compound & symmetry & system & functional & remark & result \\
\hline
NiAl (nickel monoaluminide) & Pm$\bar{3}$m & unsupported 1.07-nm-thick nanosheet with (111) faces, made, conduction along [1$\bar{2}$1] at 300 K, ordered array of 7.1 fluorine adatoms per nm² on the upper face of 13 atomic layers ending in aluminum on both sides & PBEsol on rescaled r2SCAN geometries & not checked against measurements & ballistic conductance per width (Fermi level shifted by -0.2 eV) 11.0 G₀/nm; ballistic conductance per width (Fermi level shifted by -0.1 eV) 9.25 G₀/nm; ballistic conductance per width (Fermi level shifted by +0.1 eV) 10.2 G₀/nm; ballistic conductance per width (Fermi level shifted by +0.2 eV) 9.65 G₀/nm \\
MoP (molybdenum phosphide) & P$\bar{6}$m2 & unsupported 1.11-nm-thick nanosheet with (0001) faces, made, conduction along [1$\bar{1}$00] at 300 K, ordered array of 5.5 nitrogen adatoms per nm² on the upper face of 7 atomic layers ending in molybdenum on both sides & PBEsol on rescaled r2SCAN geometries & not checked against measurements & ballistic conductance per width (Fermi level shifted by -0.2 eV) 8.12 G₀/nm; ballistic conductance per width (Fermi level shifted by -0.1 eV) 8.07 G₀/nm; ballistic conductance per width (Fermi level shifted by +0.1 eV) 7.17 G₀/nm; ballistic conductance per width (Fermi level shifted by +0.2 eV) 6.39 G₀/nm \\
Mo2N & I41/amd & free-standing 0.64 nm thick (100) film, 3 atomic layers, 300 K, current along [010] & PBEsol on rescaled r2SCAN geometries & not checked against measurements & ballistic conductance per width 6.10 G₀/nm; ballistic conductance per cross-sectional area 0.746 ×10¹⁵ S/m²; ratio to the bulk's ballistic conductance per area 0.782; ratio to the bulk's conductivity (at the same constant relaxation time) 0.770 \\
Cu (copper) & Fm$\bar{3}$m & unsupported 1.24-nm-thick nanosheet with (111) faces, made, 6-atomic-layer slab, ordered F adsorption on the top side at a coverage of 9 × 10¹⁴ atoms/cm², conduction along [1$\bar{2}$1] at 300 K & DFT-r2SCAN & not checked against measurements & ballistic conductance per width 15.5 G₀/nm; ballistic conductance per cross-sectional area 0.967 ×10¹⁵ S/m²; ratio to the bulk's ballistic conductance per area 0.857; ratio to the bulk's conductivity (at the same constant relaxation time) 0.709; ratio to the clean film's ballistic conductance (along the same crystal direction) 0.857 \\
NbP (niobium phosphide) & I4$_1$md & unsupported 0.67-nm-thick nanosheet with (100) faces, made, 4 monolayers, 300 K, transport along [010] & PBEsol + non-self-consistent spin-orbit coupling on rescaled r2SCAN geometries & not checked against measurements & ballistic conductance per width 4.07 G₀/nm; ballistic conductance per cross-sectional area 0.475 ×10¹⁵ S/m²; ratio to the bulk's ballistic conductance per area 8.15; ratio to the bulk's conductivity (at the same constant relaxation time) 4.95 \\
WC & P-6m2 & free-standing 0.71 nm thick (0001) film, 5 atomic layers, both faces W-terminated, 300 K, current along [1-100] & PBEsol + non-self-consistent spin-orbit coupling on rescaled r2SCAN geometries & not checked against measurements & ballistic conductance per width 6.14 G₀/nm; ballistic conductance per cross-sectional area 0.673 ×10¹⁵ S/m²; ratio to the bulk's ballistic conductance per area 2.26; ratio to the bulk's conductivity (at the same constant relaxation time) 2.12 \\
Ir & Fm-3m & free-standing 1.11 nm thick (111) film, 5 atomic layers, with 7.8 F atoms/nm² adsorbed in an ordered layer on the top face, 300 K, current along [10-1] & RPBE on rescaled r2SCAN geometries & not checked against measurements & ballistic conductance per width (Fermi level shifted by -0.2 eV) 21.0 G₀/nm; ballistic conductance per width (Fermi level shifted by -0.1 eV) 22.1 G₀/nm; ballistic conductance per width (Fermi level shifted by +0.1 eV) 19.6 G₀/nm; ballistic conductance per width (Fermi level shifted by +0.2 eV) 19.9 G₀/nm \\
IrAl & Pm-3m & free-standing 2.96 nm thick (110) film, 14 atomic layers, 300 K, current along [001] & PBEsol + non-self-consistent spin-orbit coupling on rescaled r2SCAN geometries & not checked against measurements & ballistic conductance per width 15.4 G₀/nm; ballistic conductance per cross-sectional area 0.402 ×10¹⁵ S/m²; ratio to the bulk's ballistic conductance per area 1.23; ratio to the bulk's conductivity (at the same constant relaxation time) 1.01 \\
Mo (molybdenum) & Im$\bar{3}$m & unsupported 1.78-nm-thick nanosheet with (110) faces, made, 8-atomic-layer slab, ordered N adsorption on the top side at a coverage of 7.1 × 10¹⁴ atoms/cm², conduction along [001] at 300 K & RPBE on rescaled r2SCAN geometries & not checked against measurements & ballistic conductance per width 21.1 G₀/nm; ballistic conductance per cross-sectional area 0.909 ×10¹⁵ S/m²; ratio to the bulk's ballistic conductance per area 0.729; ratio to the bulk's conductivity (at the same constant relaxation time) 0.560; ratio to the clean film's ballistic conductance (along the same crystal direction) 0.676 \\
Al (aluminum) & Fm$\bar{3}$m & unsupported 1.15-nm-thick nanosheet with (111) faces, made, 5-atomic-layer slab, ordered O adsorption on the top side at a coverage of 7.3 × 10¹⁴ atoms/cm², conduction along [1$\bar{2}$1] at 300 K & DFT-r2SCAN & not checked against measurements & ballistic conductance per width (Fermi level shifted by -0.2 eV) 12.9 G₀/nm; ballistic conductance per width (Fermi level shifted by -0.1 eV) 13.4 G₀/nm; ballistic conductance per width (Fermi level shifted by +0.1 eV) 13.8 G₀/nm; ballistic conductance per width (Fermi level shifted by +0.2 eV) 14.1 G₀/nm \\
NiSi (nickel monosilicide) & Pnma & unsupported 1.84-nm-thick nanosheet with (010) faces, made, 11-atomic-layer slab, ordered F adsorption on the top side at a coverage of 3.5 × 10¹⁴ atoms/cm², conduction along [100] at 300 K & RPBE on rescaled r2SCAN geometries & not checked against measurements & ballistic conductance per width (Fermi level shifted by -0.2 eV) 11.2 G₀/nm; ballistic conductance per width (Fermi level shifted by -0.1 eV) 11.4 G₀/nm; ballistic conductance per width (Fermi level shifted by +0.1 eV) 13.3 G₀/nm; ballistic conductance per width (Fermi level shifted by +0.2 eV) 12.6 G₀/nm \\
Cu$_3$Al intermetallic & Pmmn & unsupported 0.21-nm-thick nanosheet with (100) faces, made, 1 atomic plane, 300 K, j ∥ [001], in the a < b setting & PBEsol on rescaled r2SCAN geometries & not checked against measurements & ballistic conductance per width 4.21 G₀/nm; ballistic conductance per cross-sectional area 1.56 ×10¹⁵ S/m²; ratio to the bulk's ballistic conductance per area 1.63; ratio to the bulk's conductivity (at the same constant relaxation time) 1.95 \\
Au (gold) & Fm$\bar{3}$m & unsupported 1.86-nm-thick nanosheet with (100) faces, made, 9 monolayers, 300 K, transport along [001] & RPBE on rescaled r2SCAN geometries & not checked against measurements & ballistic conductance per width (Fermi level shifted by -0.2 eV) 19.3 G₀/nm; ballistic conductance per width (Fermi level shifted by -0.1 eV) 19.3 G₀/nm; ballistic conductance per width (Fermi level shifted by +0.1 eV) 19.4 G₀/nm; ballistic conductance per width (Fermi level shifted by +0.2 eV) 19.9 G₀/nm \\
RuAl (ruthenium aluminide) & Pm$\bar{3}$m & unsupported 0.78-nm-thick nanosheet with (111) faces, made, 9 atomic layers, Al-terminated on both sides, T = 300 K, transport along [1$\bar{2}$1] & DFT-r2SCAN & not checked against measurements & ballistic conductance per width 5.00 G₀/nm; ballistic conductance per cross-sectional area 0.500 ×10¹⁵ S/m²; ratio to the bulk's ballistic conductance per area 0.366; ratio to the bulk's conductivity (at the same constant relaxation time) 0.192 \\
CoSi$_2$ (cobalt disilicide) & Fm$\bar{3}$m & unsupported 3.07-nm-thick nanosheet with (111) faces, made, conduction along [10$\bar{1}$] at 300 K, slab of 30 atomic layers cleaved to leave Si 0.77 Å above the underlying Co plane on each face, ordered array of 8.2 F adatoms per nm² on the upper face & PBEsol on rescaled r2SCAN geometries & not checked against measurements & ballistic conductance per width 27.7 G₀/nm; ballistic conductance per cross-sectional area 0.700 ×10¹⁵ S/m²; ratio to the bulk's ballistic conductance per area 0.871; ratio to the bulk's conductivity (at the same constant relaxation time) 0.704; ratio to the clean film's ballistic conductance (along the same crystal direction) 0.926 \\
MoSi$_2$ (molybdenum disilicide) & I4/mmm & unsupported 0.45-nm-thick nanosheet with (110) faces, made, 2 monolayers, 300 K, transport along [1$\bar{1}$$\bar{1}$] & PBEsol on rescaled r2SCAN geometries & not checked against measurements & ballistic conductance per width 4.46 G₀/nm; ballistic conductance per cross-sectional area 0.765 ×10¹⁵ S/m²; ratio to the bulk's ballistic conductance per area 4.92; ratio to the bulk's conductivity (at the same constant relaxation time) 3.05 \\
TiN (titanium nitride) & Fm$\bar{3}$m & unsupported 1.91-nm-thick nanosheet with (100) faces, made, 9 monolayers, 300 K, transport along [001] & DFT-r2SCAN & not checked against measurements & ballistic conductance per width (Fermi level shifted by -0.2 eV) 25.0 G₀/nm; ballistic conductance per width (Fermi level shifted by -0.1 eV) 26.6 G₀/nm; ballistic conductance per width (Fermi level shifted by +0.1 eV) 27.5 G₀/nm; ballistic conductance per width (Fermi level shifted by +0.2 eV) 28.6 G₀/nm \\
Ru & P63/mmc & free-standing 2.99 nm thick (0001) film, 14 atomic layers, 300 K, current along [1-100] & PBEsol + non-self-consistent spin-orbit coupling on rescaled r2SCAN geometries & not checked against measurements & ballistic conductance per width (Fermi level shifted by -0.2 eV) 55.5 G₀/nm; ballistic conductance per width (Fermi level shifted by -0.1 eV) 55.2 G₀/nm; ballistic conductance per width (Fermi level shifted by +0.1 eV) 57.2 G₀/nm; ballistic conductance per width (Fermi level shifted by +0.2 eV) 57.4 G₀/nm \\
Co (cobalt) & Fm$\bar{3}$m & unsupported 1.4-nm-thick nanosheet with (111) faces, made, 7 monolayers, 300 K, transport along [10$\bar{1}$] & r2SCAN on rescaled PBEsol geometries & not checked against measurements & ballistic conductance per width 21.1 G₀/nm; ballistic conductance per cross-sectional area 1.15 ×10¹⁵ S/m²; ratio to the bulk's ballistic conductance per area 0.885; ratio to the bulk's conductivity (at the same constant relaxation time) 0.864; share of the ballistic conductance in the majority spin channel 50 % \\
CuAl$_2$ (copper dialuminide) & I4/mcm & unsupported 1.12-nm-thick nanosheet with (101) faces, made, atomic layers: 18, termination: Al on Cu (both faces), unrelaxed first interlayer spacing: 0.34 Å, temperature: 300 K, current direction: [010] & PBEsol on rescaled r2SCAN geometries & not checked against measurements; partly reconstructed from the ideal cut & ballistic conductance per width 8.98 G₀/nm; ballistic conductance per cross-sectional area 0.618 ×10¹⁵ S/m²; ratio to the bulk's ballistic conductance per area 0.648; ratio to the bulk's conductivity (at the same constant relaxation time) 0.414 \\
PtAl intermetallic & P2$_1$3 & unsupported 1.13-nm-thick nanosheet with (111) faces, made, asymmetric slab of 16 atomic layers, Pt-terminated top surface cut 0.87 Å above the next Al layer, T = 300 K, transport along [10$\bar{1}$] & RPBE on rescaled r2SCAN geometries & not checked against measurements & ballistic conductance per width (Fermi level shifted by -0.2 eV) 3.37 G₀/nm; ballistic conductance per width (Fermi level shifted by -0.1 eV) 3.58 G₀/nm; ballistic conductance per width (Fermi level shifted by +0.1 eV) 3.81 G₀/nm; ballistic conductance per width (Fermi level shifted by +0.2 eV) 3.32 G₀/nm \\
Pt (platinum) & Fm$\bar{3}$m & unsupported 0.45-nm-thick nanosheet with (111) faces, made, 2 monolayers, 300 K, transport along [1$\bar{2}$1] & r2SCAN on rescaled PBEsol geometries & not checked against measurements & ballistic conductance per width (Fermi level shifted by -0.2 eV) 11.2 G₀/nm; ballistic conductance per width (Fermi level shifted by -0.1 eV) 11.7 G₀/nm; ballistic conductance per width (Fermi level shifted by +0.1 eV) 11.5 G₀/nm; ballistic conductance per width (Fermi level shifted by +0.2 eV) 9.25 G₀/nm \\
TiSi2 & Fddd & free-standing 0.62 nm thick (010) film, with a the shortest axis and c the longest, 9 atomic layers, both faces Si-terminated and cut 0.72 Å above the next Ti layer, with 4.9 Cl atoms/nm² adsorbed in an ordered layer on the top face, 300 K, current along [10-1] & DFT-r2SCAN & not checked against measurements & ballistic conductance per width (Fermi level shifted by -0.2 eV) 3.12 G₀/nm; ballistic conductance per width (Fermi level shifted by -0.1 eV) 2.77 G₀/nm; ballistic conductance per width (Fermi level shifted by +0.1 eV) 2.70 G₀/nm; ballistic conductance per width (Fermi level shifted by +0.2 eV) 3.36 G₀/nm \\
Nb (niobium) & Im$\bar{3}$m & unsupported 0.47-nm-thick nanosheet with (110) faces, made, 2 monolayers, 300 K, transport along [001] & PBEsol on rescaled r2SCAN geometries & not checked against measurements & ballistic conductance per width (Fermi level shifted by -0.2 eV) 12.5 G₀/nm; ballistic conductance per width (Fermi level shifted by -0.1 eV) 13.0 G₀/nm; ballistic conductance per width (Fermi level shifted by +0.1 eV) 11.7 G₀/nm; ballistic conductance per width (Fermi level shifted by +0.2 eV) 11.1 G₀/nm \\
Ag & Fm-3m & free-standing 1.16 nm thick (110) film, 8 atomic layers, 300 K, current along [1-10] & PBEsol on rescaled r2SCAN geometries & not checked against measurements & ballistic conductance per width 14.5 G₀/nm; ballistic conductance per cross-sectional area 0.982 ×10¹⁵ S/m²; ratio to the bulk's ballistic conductance per area 1.06; ratio to the bulk's conductivity (at the same constant relaxation time) 0.984 \\
Al$_3$Sc (scandium trialuminide) & Pm$\bar{3}$m & unsupported 3.07-nm-thick nanosheet with (111) faces, made, 13 monolayers, 300 K, transport along [10$\bar{1}$] & RPBE on rescaled r2SCAN geometries & not checked against measurements & ballistic conductance per width 15.1 G₀/nm; ballistic conductance per cross-sectional area 0.376 ×10¹⁵ S/m²; ratio to the bulk's ballistic conductance per area 0.670; ratio to the bulk's conductivity (at the same constant relaxation time) 0.471 \\
CoSi (cobalt monosilicide) & P2$_1$3 & unsupported 1.31-nm-thick nanosheet with (100) faces, made, thickness: 24 atomic layers, termination on both faces: Co/Si cut 0.87 Å above the next Co/Si layer, temperature: 300 K, current direction: more conductive in-plane <100> & DFT-r2SCAN & not checked against measurements; magnetic here, unlike the bulk, perhaps spuriously; functionals differ widely on its moments & ballistic conductance per width 3.86 G₀/nm; ballistic conductance per cross-sectional area 0.228 ×10¹⁵ S/m²; ratio to the bulk's ballistic conductance per area 3.47; ratio to the bulk's conductivity (at the same constant relaxation time) 3.93; share of the ballistic conductance in the better-conducting spin channel 50 % \\
Rh & Fm-3m & free-standing 0.95 nm thick (100) film, 5 atomic layers, 300 K, current along [001] & RPBE on rescaled r2SCAN geometries & not checked against measurements & ballistic conductance per width (Fermi level shifted by -0.2 eV) 23.9 G₀/nm; ballistic conductance per width (Fermi level shifted by -0.1 eV) 23.3 G₀/nm; ballistic conductance per width (Fermi level shifted by +0.1 eV) 24.3 G₀/nm; ballistic conductance per width (Fermi level shifted by +0.2 eV) 23.9 G₀/nm \\
NbAs (niobium arsenide) & I4$_1$md & unsupported 0.59-nm-thick nanosheet with (001) faces, made, thickness: 4 atomic layers, termination: asymmetric (Nb on top), temperature: 300 K, transport axis: in-plane <100> with the higher conductance & DFT-r2SCAN & not checked against measurements; magnetic here, unlike the bulk, perhaps spuriously & ballistic conductance per width (Fermi level shifted by -0.2 eV) 4.32 G₀/nm; ballistic conductance per width (Fermi level shifted by -0.1 eV) 3.27 G₀/nm; ballistic conductance per width (Fermi level shifted by +0.1 eV) 2.64 G₀/nm; ballistic conductance per width (Fermi level shifted by +0.2 eV) 2.94 G₀/nm \\
TaP (tantalum phosphide) & I4$_1$md & unsupported 1.09-nm-thick nanosheet with (112) faces, made, Ta-terminated upper face, dissimilar lower face, 10 atomic layers, I ∥ [11$\bar{1}$] at 300 K & PBEsol + non-self-consistent spin-orbit coupling on rescaled r2SCAN geometries & not checked against measurements; functionals differ widely on its moments & ballistic conductance per width 2.25 G₀/nm; ballistic conductance per cross-sectional area 0.162 ×10¹⁵ S/m²; ratio to the bulk's ballistic conductance per area 6.86; ratio to the bulk's conductivity (at the same constant relaxation time) 3.92 \\
W & Im-3m & free-standing 4.04 nm thick (110) film, 18 atomic layers, 300 K, current along [1-1-1] & PBEsol on rescaled r2SCAN geometries & not checked against measurements & ballistic conductance per width 51.1 G₀/nm; ballistic conductance per cross-sectional area 0.985 ×10¹⁵ S/m²; ratio to the bulk's ballistic conductance per area 1.03; ratio to the bulk's conductivity (at the same constant relaxation time) 0.924 \\
RuSi & Pm-3m & free-standing 1.09 nm thick (111) film, 13 atomic layers, both faces Si-terminated, 300 K, current along [1-21] & DFT-r2SCAN & not checked against measurements & ballistic conductance per width (Fermi level shifted by -0.2 eV) 8.68 G₀/nm; ballistic conductance per width (Fermi level shifted by -0.1 eV) 8.04 G₀/nm; ballistic conductance per width (Fermi level shifted by +0.1 eV) 6.93 G₀/nm; ballistic conductance per width (Fermi level shifted by +0.2 eV) 6.32 G₀/nm \\